Calculated properties

* CeAgAs2 [P4/nmm], (100) surface, 6.1 Å film: r2SCAN work function 3.93 eV
* CaLaPt₄Sn₂ [P6̄m2, hexagonal]: HISS electronic DOS in a window of about ±0.4 eV centered on the Fermi energy 0.390 states/eV per atom